crystal; space group; system; theory; remark; highest optical phonon frequency at Γ [1/cm]
Zn₃CdS₃Te; Cm, #8; +3% uniaxial deformation along [100], cell otherwise fixed; HSE06 hybrid DFT; without LO-TO splitting; 287
Cd₅SSe₂Te₂; R3m, #160; -; PET-OMAD-S+D3(BJ) (machine-learned potential); without LO-TO splitting; 285
vanadium diselenide; Pbca, #61; -; r2SCAN meta-GGA; without LO-TO splitting; 242
NbHf₃C₄; Pmmm, #47; -; PET-OMAD-S (machine-learned potential); without LO-TO splitting; 668
ditantalum silicide; I4/mcm, #140; biaxially strained by -3% in the (001) plane; DFT (PBEsol); without LO-TO splitting; 449
lithium aluminum selenide; P4̄m2, #115; -; rev-vdW-DF2; without LO-TO splitting; 449
PbNa₂OTe; P4/mmm, #123; -; vdW-DF2; without LO-TO splitting; 257
Zn₄CuPt; C2/m, #12; -; PET-OMat-S (machine-learned potential); without LO-TO splitting; 208
Ta₄Ti₄SiGe₃; Amm2, #38; using the Zr₄Ta₄SiGe₃ cell parameters; DFT (PBEsol); without LO-TO splitting; 307
ordered Ge₀.₃₇₅Si₀.₆₂₅; R3m, #160; -; GFN1-xTB (tight binding); without LO-TO splitting; 441
Mn2STe; Pmn21; at 1.5 GPa; DFT (PBEsol); without LO-TO splitting; 317
CdMg₂TeO₆; R3, #146; -; DFT (PBEsol); without LO-TO splitting; 676
SrBaFr₂F₆; Fm3̄m, #225; biaxially strained by -1% in the (111) plane; r2SCAN meta-GGA; without LO-TO splitting; 435
kesterite copper zinc germanium sulfide; I4̄, #82; biaxially strained by -3% in the (110) plane; DFT (PBEsol); without LO-TO splitting; 385
RuAl3; Pm-3n; -; r2SCAN meta-GGA; without LO-TO splitting; 587
bismuth oxyselenide; I4/mmm, #139; +3% biaxial strain parallel to (100), zero out-of-plane strain; HSE06 hybrid DFT; without LO-TO splitting; 412
GaLiK₂F₆; Fm3̄m, #225; -; DFT (PBEsol); without LO-TO splitting; 526
Ni₄Cs₂Se₃S; Amm2, #38; -; DFT (PBEsol); without LO-TO splitting; 306
MoPAs; Cmc2₁, #36; biaxially strained by -1.5% in the (001) plane; MACE-MPA-0 (machine-learned potential); without LO-TO splitting; 383
TiHf₂S₅Se; Cm, #8; under uniaxial strain of +1.5% in the [100] direction; r2SCAN+D3(BJ); without LO-TO splitting; 344
GaZnNi; P4₂/mmc, #131; -; SevenNet-0 (machine-learned potential); without LO-TO splitting; 275
FePtRhGe; F-43m; -; SevenNet-0 (machine-learned potential); without LO-TO splitting; 184
ZnMgBa₆S₈; R32, #155; -; MACE-MPA-0 (machine-learned potential); without LO-TO splitting; 391
SrCaTi2SnO8; Cm; -; rigid-ion Morse (force field); without LO-TO splitting; 791